Within r2SCAN, Zr$_4$AlAsN$_2$ (space group P$\bar{6}$m2) is found to have a resistivity from phonons at 300 K (in the basal plane) of 44.21 μΩ cm, a resistivity from phonons at 300 K (along c) of 68.53 μΩ cm, an electron-phonon coupling constant λ of 0.453 and an electrons' mean free path at 300 K of 5.382 nm.
Ag$_2$ScSn (space group P4/mmm) was studied in r2SCAN, where its resistivity from phonons at 300 K (in the basal plane) equals 17.32 μΩ cm, its resistivity from phonons at 300 K (along c) equals 13.53 μΩ cm, its electron-phonon coupling constant λ equals 0.336 and its electrons' mean free path at 300 K equals 8.478 nm.
MgScAuPt (space group P4mm) (on the lattice of MgScIrPt) was studied in r2SCAN, where its resistivity from phonons at 300 K (in the basal plane) equals 12.37 μΩ cm, its resistivity from phonons at 300 K (along c) equals 11.81 μΩ cm, its electron-phonon coupling constant λ equals 0.448 and its electrons' mean free path at 300 K equals 8.488 nm.
Within PBEsol, Mg2GaSn (space group I4/mmm) (on the lattice of Mg2AlSn) is found to have a resistivity from phonons at 300 K (in the basal plane) of 7.989 μΩ cm, a resistivity from phonons at 300 K (along c) of 12.19 μΩ cm, an electron-phonon coupling constant λ of 0.714 and an electrons' mean free path at 300 K of 8.888 nm.
ScPt2Ga (space group P63/mmc) was studied in r2SCAN, where its resistivity from phonons at 300 K (in the basal plane) equals 22.91 μΩ cm, its resistivity from phonons at 300 K (along c) equals 43.09 μΩ cm, its electron-phonon coupling constant λ equals 0.520 and its electrons' mean free path at 300 K equals 5.245 nm.
Within r2SCAN, BaRhAl$_4$Si$_2$ (space group P4/mmm) is found to have a resistivity from phonons at 300 K (in the basal plane) of 27.25 μΩ cm, a resistivity from phonons at 300 K (along c) of 36.82 μΩ cm, an electron-phonon coupling constant λ of 0.329 and an electrons' mean free path at 300 K of 10.12 nm.
HfZrAuAg (space group P4mm) was studied in r2SCAN, where its resistivity from phonons at 300 K (in the basal plane) equals 16.42 μΩ cm, its resistivity from phonons at 300 K (along c) equals 21.17 μΩ cm, its electron-phonon coupling constant λ equals 0.263 and its electrons' mean free path at 300 K equals 8.421 nm.
Hf2WB2 (space group P4/mbm) was studied in r2SCAN, where its resistivity from phonons at 300 K (in the basal plane) equals 19.96 μΩ cm, its resistivity from phonons at 300 K (along c) equals 9.316 μΩ cm, its electron-phonon coupling constant λ equals 0.360 and its electrons' mean free path at 300 K equals 8.318 nm.
ScAg$_5$ (space group P$\bar{6}$2m) was studied in r2SCAN, where its resistivity from phonons at 300 K (in the basal plane) equals 19.99 μΩ cm, its resistivity from phonons at 300 K (along c) equals 11.81 μΩ cm, its electron-phonon coupling constant λ equals 0.359 and its electrons' mean free path at 300 K equals 9.283 nm.
Within r2SCAN, TaRh$_2$Al (space group I4/mmm) is found to have a resistivity from phonons at 300 K (in the basal plane) of 60.85 μΩ cm, a resistivity from phonons at 300 K (along c) of 19.76 μΩ cm, an electron-phonon coupling constant λ of 0.383 and an electrons' mean free path at 300 K of 6.909 nm.
Within PBEsol, Ga$_2$Al$_2$N$_3$P (space group P3m1) (remark: doubtful) is found to have a resistivity from phonons at 300 K (in the basal plane) of 32.93 μΩ cm, a resistivity from phonons at 300 K (along c) of 40.20 μΩ cm, an electron-phonon coupling constant λ of 0.161 and an electrons' mean free path at 300 K of 33.71 nm.
Within PBEsol, B11 TiAu is found to have a resistivity from phonons at 300 K (in the basal plane) of 12.45 μΩ cm, a resistivity from phonons at 300 K (along c) of 29.72 μΩ cm, an electron-phonon coupling constant λ of 0.228 and an electrons' mean free path at 300 K of 9.162 nm.
Ta$_3$In (space group P4/mmm) (+0.8% [001] uniaxial strain) was studied in PBEsol, where its resistivity from phonons at 300 K (in the basal plane) equals 21.90 μΩ cm, its resistivity from phonons at 300 K (along c) equals 47.40 μΩ cm, its electron-phonon coupling constant λ equals 0.317 and its electrons' mean free path at 300 K equals 6.650 nm.
Sc$_3$Cu$_4$Si$_2$ (space group P$\bar{6}$2m) (fixed Sc$_3$Zn$_4$Si$_2$ cell) was studied in r2SCAN, where its resistivity from phonons at 300 K (in the basal plane) equals 35.84 μΩ cm, its resistivity from phonons at 300 K (along c) equals 18.68 μΩ cm, its electron-phonon coupling constant λ equals 0.351 and its electrons' mean free path at 300 K equals 5.527 nm.
Zr$_2$Pd$_2$Ag$_2$InAl (space group P$\bar{4}$m2) was studied in r2SCAN, where its resistivity from phonons at 300 K (in the basal plane) equals 37.22 μΩ cm, its resistivity from phonons at 300 K (along c) equals 44.58 μΩ cm, its electron-phonon coupling constant λ equals 0.435 and its electrons' mean free path at 300 K equals 5.191 nm.
Within r2SCAN, LuZrGe (space group P4/nmm) (fixed ScZrGe cell) is found to have a resistivity from phonons at 300 K (in the basal plane) of 34.97 μΩ cm, a resistivity from phonons at 300 K (along c) of 78.01 μΩ cm, an electron-phonon coupling constant λ of 0.410 and an electrons' mean free path at 300 K of 4.759 nm.
Within PBEsol, Ta3W2N5 (space group P-6m2) (on the lattice of Ta3Nb2N5) (remark: doubtful) is found to have a resistivity from phonons at 300 K (in the basal plane) of 120.9 μΩ cm, a resistivity from phonons at 300 K (along c) of 114.3 μΩ cm, an electron-phonon coupling constant λ of 2.456 and an electrons' mean free path at 300 K of 2.170 nm.
Within r2SCAN, Au$_5$Ag (space group P$\bar{6}$m2) is found to have a resistivity from phonons at 300 K (in the basal plane) of 3.027 μΩ cm, a resistivity from phonons at 300 K (along c) of 4.947 μΩ cm, an electron-phonon coupling constant λ of 0.232 and an electrons' mean free path at 300 K of 26.48 nm.
Within r2SCAN, TiMo3 (space group P4/mmm) is found to have a resistivity from phonons at 300 K (in the basal plane) of 7.905 μΩ cm, a resistivity from phonons at 300 K (along c) of 7.645 μΩ cm, an electron-phonon coupling constant λ of 0.407 and an electrons' mean free path at 300 K of 9.239 nm.
Sc3C (space group R-3c) was studied in PBEsol (remark: doubtful), where its resistivity from phonons at 300 K (in the basal plane) equals 161.9 μΩ cm, its resistivity from phonons at 300 K (along c) equals 138.8 μΩ cm, its electron-phonon coupling constant λ equals 0.507 and its electrons' mean free path at 300 K equals 1.376 nm.
Within r2SCAN, TiNi$_6$In (space group P4/mmm) (fixed VNi$_6$In cell) is found to have a resistivity from phonons at 300 K (in the basal plane) of 15.23 μΩ cm, a resistivity from phonons at 300 K (along c) of 19.94 μΩ cm, an electron-phonon coupling constant λ of 0.118 and an electrons' mean free path at 300 K of 13.32 nm.
Within r2SCAN, RhAl (space group P4/mmm) is found to have a resistivity from phonons at 300 K (in the basal plane) of 4.150 μΩ cm, a resistivity from phonons at 300 K (along c) of 4.141 μΩ cm, an electron-phonon coupling constant λ of 0.115 and an electrons' mean free path at 300 K of 59.61 nm.
TiGaAl2 (space group I4/mmm) was studied in r2SCAN, where its resistivity from phonons at 300 K (in the basal plane) equals 9.396 μΩ cm, its resistivity from phonons at 300 K (along c) equals 11.09 μΩ cm, its electron-phonon coupling constant λ equals 0.187 and its electrons' mean free path at 300 K equals 15.03 nm.
Within r2SCAN, Si3C (space group P63mc) is found to have a resistivity from phonons at 300 K (in the basal plane) of 36.21 μΩ cm, a resistivity from phonons at 300 K (along c) of 83.67 μΩ cm, an electron-phonon coupling constant λ of 0.303 and an electrons' mean free path at 300 K of 9.772 nm.
Within PBEsol, ScAlB4 (space group P6/mmm) (1 + 1 superlattice) is found to have a resistivity from phonons at 300 K (in the basal plane) of 9.527 μΩ cm, a resistivity from phonons at 300 K (along c) of 4.997 μΩ cm, an electron-phonon coupling constant λ of 0.279 and an electrons' mean free path at 300 K of 17.23 nm.
Within PBEsol, AlB2-type BaGa$_2$ is found to have a resistivity from phonons at 300 K (in the basal plane) of 100.6 μΩ cm, a resistivity from phonons at 300 K (along c) of 229.0 μΩ cm, an electron-phonon coupling constant λ of 0.684 and an electrons' mean free path at 300 K of 2.691 nm.
Within r2SCAN, PdCu6Ge (space group P-6m2) is found to have a resistivity from phonons at 300 K (in the basal plane) of 9.887 μΩ cm, a resistivity from phonons at 300 K (along c) of 7.169 μΩ cm, an electron-phonon coupling constant λ of 0.236 and an electrons' mean free path at 300 K of 14.76 nm.
Pt$_3$Ag (space group P$\bar{6}$m2) was studied in r2SCAN, where its resistivity from phonons at 300 K (in the basal plane) equals 9.520 μΩ cm, its resistivity from phonons at 300 K (along c) equals 19.26 μΩ cm, its electron-phonon coupling constant λ equals 0.482 and its electrons' mean free path at 300 K equals 6.718 nm.
Within r2SCAN, CdCu6Si (space group P-6m2) is found to have a resistivity from phonons at 300 K (in the basal plane) of 11.56 μΩ cm, a resistivity from phonons at 300 K (along c) of 6.834 μΩ cm, an electron-phonon coupling constant λ of 0.369 and an electrons' mean free path at 300 K of 11.27 nm.
Within PBEsol, Ga$_2$NP (space group R3m) (remark: doubtful) is found to have a resistivity from phonons at 300 K (in the basal plane) of 48.71 μΩ cm, a resistivity from phonons at 300 K (along c) of 77.29 μΩ cm, an electron-phonon coupling constant λ of 0.186 and an electrons' mean free path at 300 K of 22.68 nm.
IrPd (space group R$\bar{3}$m) was studied in r2SCAN, where its resistivity from phonons at 300 K (in the basal plane) equals 10.75 μΩ cm, its resistivity from phonons at 300 K (along c) equals 8.233 μΩ cm, its electron-phonon coupling constant λ equals 0.495 and its electrons' mean free path at 300 K equals 5.262 nm.
Within r2SCAN, IrCu (space group I4$_1$/amd) is found to have a resistivity from phonons at 300 K (in the basal plane) of 17.09 μΩ cm, a resistivity from phonons at 300 K (along c) of 23.79 μΩ cm, an electron-phonon coupling constant λ of 0.353 and an electrons' mean free path at 300 K of 5.442 nm.